Calculated properties

one Ne guest atom on free-standing monolayer 1H-MoS₂ with a top-and-bottom pair of V_S (closest possible), at the physisorption minimum by r2SCAN+rVV10 → d_⊥ from the sheet midplane 3.66 Å, in-plane offset d_∥ relative to the defect center 0.04 Å, q_Bader(Ne) -0.02 e, distance from the guest Ne to the nearest Mo atom in the sheet 4.00 Å, distance from the guest Ne to the nearest S atom in the sheet 3.67 Å, maximum atomic displacement in the sheet 0.00 Å
near-interface hydrogen interstitial in a-Al₂O₃/ML-MoS₂, 2.4 Å into the amorphous Al2O3 from interface 1, bonded to 1 O at charge +1, bonded to 1 H at charge -1, Fermi level at the VBM of monolayer MoS2, against H2 molecules by HISS (remark: one site in one model; not checked against measurements) → defect formation energy E_f for q = 0 2.32 eV
tetragonal tin(IV) oxide (SnO₂) [P4₂/mnm], rutile-type, [001] shear of (010) planes, otherwise stress-free by HSE06 on r2SCAN geometries (remark: on a coarse k-mesh that may miss the band edges) → energy gap E_g at the strain of maximum r2SCAN stress 2.30 eV
antiferrodistortive strontium titanium trioxide, titanium-site technetium, charge +1, spin 1, about C1 symmetry, nucleus: O with 2 Ti at 1.87 to 2.04 Å and 2 Sr at 2.73 Å, 4.37 Å from the atom with the most spin, mean of 2 alike by r2SCAN on HSE06 geometries (remark: some of the distortion may be the host's own) → ¹⁷O nuclear quadrupole coupling e²Qq/h -0.76 MHz, Voronoi atomic spin population ρ 0.007 electrons
Cu replacing Al at the coincidence-site interface joining the (111) face of Al₃Sc to the Si-terminated (111) face of 3C-SiC, 1 solute per 1.16 nm², 4:13 surface unit cell match, twist angle 13.9°, SiC strain 4.1% and 4.1% by r2SCAN (remark: not checked against measurements; an idealized interface, with no sites tried inside the SiC; the conductor would break within itself first; includes a transfer of charge that parted faces wouldn't have) → bulk-to-surface segregation energy (substitutional in Al₃Sc to the SiC fracture face, negative when the surface is preferred) 1.66 eV
TaSi2 [P6222], S migration by the interstitial mechanism, at rest S takes a site of Si and pushes that atom out, in the slowest direction, within the (001) plane by r2SCAN+rVV10 + harmonic transition-state theory on rescaled r2SCAN geometries and vibrations (remark: not checked against measurements; one saddle of the network is mostly a move of host atoms, with an assumed prefactor; most of the impurity would be trapped at vacancies, so a measured diffusivity would be lower; reaching this path from the most stable site may cost more) → log10 of the diffusion coefficient in m²/s at 100 °C -17.9, log10 of the diffusion coefficient in m²/s at 400 °C -13.1, log10 of the diffusion coefficient in m²/s at 800 °C -10.9, effective activation energy of diffusivity, −k_B d(ln D)/d(1/T), at 400 °C 0.79 eV, base-10 logarithm of the Arrhenius prefactor for diffusion in m²/s at 400 °C -7.1
single Pd-for-Si substitution 0.4 Å under the terminating Sc plane of ScSi(010), b > a > c by rev-vdW-DF2 (remark: this method missed its lab check on pure metals; reference state: run without spin, though it may be magnetic) → seg. energy (ref. like site at depth 5.4 Å, negative favors this site) -0.22 eV
gallium zinc oxide (amorphous, 2 Ga per 1 Zn), Ga atom (neighbours O at 1.94, 1.95, 1.99 and 2.06 Å; H at 1.61 Å; nearest metal Ga at 2.77 Å; 1.61 Å from the defect) at interstitial H (charge -1; as H on metal; nearest metals Ga at 1.6 Å, Zn at 2.1 Å, Ga at 2.3 Å, Ga at 2.9 Å and Ga at 3.1 Å) by LAK ΔSCF on r2SCAN geometries (remark: not checked against measurements; a learned potential made the glass; usually not the lowest form at this charge; includes a lasting rearrangement of the glass; without the cell's charged background, about 0.2 eV higher per unit of positive charge) → gallium 2p core-level binding energy minus its mean value in the film without defects -0.53 eV
Zr₂Al₂O₇ with an amorphous structure, reaction Al-O + H2 → Al-H + H-O of one molecule with one Al-O bond, at one 1.86 Å bond picked for a low transition state, with the attacked Al bonded to 5 O, and the leaving O to 2 Al and 2 Zr at angles of 90°, 132° and 140° to the bond, in the product by r2SCAN+rVV10 (remark: a learned potential made the glass; other bonds change too) → internuclear distance r between the attacked aluminum and the leaving oxygen 3.03 Å, d(Al–H) between the attacked atom and the attacking atom from the molecule 1.70 Å, H–H separation between the attacking and transferring atoms of the molecule 1.21 Å, distance of the transferred hydrogen atom from the leaving oxygen atom 1.03 Å
Ru [P63/mmc], cleavage through a sheet of Co on Ru sites in the (0001) plane, 5.26 Co per nm² or 1 per 3 primitive cells of the plane, neutral cell, cut between atomic planes 2.13 Å apart, with Co on the relaxed surface after cleaving by r2SCAN → E_vac − E_F (of the face with Co) 4.84 eV
the aqueous cleavage of the Sn-O bond of SnF3-OSi(OH)3 (a cluster model of a silicate of Sn) by H2O2 (keeping its O-O bond), 3 further explicit waters, etchant at 1 mol/L, a path on which the metal first binds the new group by ωB97M-V/SMD//B3LYP-D4 (remark: this method missed its lab check; includes the metal's uptake of water; the metal may hold too few waters; forms with a further bridge, which can be much lower, were left out) → ΔG of the product complex vs. separated reactants (25 °C) -94.9 kJ mol⁻¹
single O atom on the Rh(211) surface bearing 1.7 CH3C5H4 per nm², in-plane cell area 1.78 nm² by rev-vdW-DF2 (remark: the layer has a lower arrangement that the search missed) → sum of net atomic Bader charges over the adsorbate -0.79 e, Δφ on adsorption 0.04 eV, highest adsorbate normal-mode frequency (harmonic approximation) 462 cm-1
SnO₂ (P42/mnm) heavily doped with I to 1.1×10²¹ cm⁻³ (2.08% substitution of O), neutral dopant array, unrelaxed cell (undoped r2SCAN lattice), site symmetry m, SOC off by LAK on r2SCAN geometries (remark: the same calculation in HSE06 missed its lab check; another form is close in energy, and other methods may prefer it; the Fermi level is uncertain) → Fermi level with the valence band maximum set to zero 3.625 eV, doping-induced increase in optical bandgap 1.623 eV
bare Ir(111), band of the C-H stretch of CH bonded to two C and Co (5 modes per cell) at the reacting site after the step CoCp(CO)2 → Co(C5H5)(CO)* + CO*, 1.0 nm² cell by r2SCAN+rVV10 (remark: such values missed their lab check in r2SCAN+rVV10; the product may have lower forms) → ν̃_harm of the band's lowest-wavenumber component 3199 cm-1, upper end of the band's harmonic frequency range 3245 cm-1
solid Fe(C11H11ClSi) (C11H11ClSi has SMILES C[Si](Cl)(c1ccc[cH-]1)c1ccc[cH-]1), molecular crystal, space group Cc, Z = 2 per primitive cell by rev-vdW-DF2 (remark: this method missed its lab check on differences between like compounds; this functional's sublimation energies depend on the pseudopotentials) → electronic sublimation energy (no vibrational corrections) 99.4 kJ mol⁻¹, latent heat of sublimation at 298 K 94.5 kJ mol⁻¹, rigid-molecule static sublimation energy (in-crystal molecular geometry) 100.7 kJ mol⁻¹, energy change on relaxing an isolated molecule from its crystal geometry -1.3 kJ mol⁻¹
a Ge dangling bond (backed by two Ge and one O) near the interface of Al2O3 on Ge(001), 0.3 Å into the Ge from interface 2, the lower (001) face of Ge against Al2O3, total charge 0, reaction: Ge-H + HF → Ge-F + H2 by HISS (remark: one path at one site in one model; not checked against measurements) → energy of the activated complex (ref. charge-neutral passivated site alone and free HF) 1.79 eV, reaction energy for infinitely separated reactants and products 0.15 eV